Within DFT-r2SCAN, Mg2Ba2GeSi (P-6m2) is found to have a magnitude of e²qQ/h at the Ge site of 2.93 MHz, a maximum germanium nuclear quadrupole resonance (NQR) frequency of 0.488 MHz, a silicon electric field gradient (Vzz) of 0.147 ×10²¹ V/m² and an EFG asymmetry (Si) of 0.00. Pd6Cu5S (Immm) was studied in DFT-r2SCAN, where its calculated VBM–CBM gap equals 0.00 eV.